Within a mean-field microkinetic model on r2SCAN+rVV10//rev-vdW-DF2 (worse than guessing on published processes), thermal ALD of Mo on Mo(110) from MoH2Cp2, then CH3CH2I, then H2 (doses: 10 Pa for 2 s then 100 Pa for 10 s then 100 Pa for 10 s, with 5 s purges) (remark: this model missed its lab check; the model has no sink for the precursor's carbon, so any that stays limits growth; no growth of Mo, with solid C favoured; that may be false, as this functional puts deposition too far uphill) is found to have a net growth per cycle (GPC) of Mo at 100 °C of 0.00 atoms/nm².